We ran DFT-r2SCAN on Ni13Al2Te5 (space group I4/m) and found that its mass density is 7.25 g/cm3, its energy above the convex hull of competing phases is 15 meV per atom, its crystal binding energy relative to isolated atoms is 4.24 eV/atom and its electronic DOS g(E_F) is 0.52 per eV per atom.